Computed values

crystal	symmetry	system	method	result
NiPdAuZn$_{3}$	I4/mmm	biaxially strained by -1.5% in the (110) plane	HSEsol	DOS within ~0.4 eV of E$_{F}$ 0.242 states/eV per atom
Ti4CoCu	P4/mmm	-	MACE-MPA-0 (machine-learned potential)	VRH shear modulus G 54.67 GPa; Hill-averaged Young's modulus 146.8 GPa; c$_{11}$ 226.2 GPa; c$_{12}$ 98.91 GPa; c$_{13}$ 133.7 GPa; c$_{33}$ 214.4 GPa